formula & space group & case & method & remark & result \\
\hline
Sr2Cu2MgO2Se2 & I4/mmm & - & r2SCAN+rVV10 & - & volume 16.5 Å³/atom \\
Ca$_2$NbN$_3$ & C2/c & - & r2SCAN meta-GGA & without LO-TO splitting & top optical phonon 759 cm-1 \\
Y2InS & R-3m & on the lattice of Sc2InS & LDA (VWN) & doubtful & mean Fermi velocity 4.265 10⁵ m/s \\
Zr2Ti3VO2 & Imm2 & - & HSE06 hybrid DFT & - & volume 14.2 Å³/atom \\
LiZnSO$_4$F & C2/c & - & PBEsol+D3 & doubtful: it relaxed to a cell whose proportions differ from the given one's by over 8% & energy of formation -1.91 eV/atom \\
RbGdIn2I6 & R3 & - & r2SCAN meta-GGA & - & hole mass (harmonic mean over directions) 0.794 m_e; shear modulus (Hill average) 1.83 GPa; Young's modulus (Hill average) 5.19 GPa; elastic constant C11 14.43 GPa; elastic constant C12 12.37 GPa; elastic constant C13 8.85 GPa \\
ordered Sn$_{0.5}$Ge$_{0.5}$TiO$_3$ & Pm & - & r2SCAN+rVV10 & - & hole mass (harmonic mean over directions) 1.763 m_e; highest zone-centre vibration of the computed cell 809.9 cm⁻¹ \\
theta-Al$_2$O$_3$ & C2/m & +2% (001) biaxial strain & DFT-LDA & - & energy relative to the unstrained cell 8.802 meV/atom; mean in-plane stress, positive in tension 7.936 GPa \\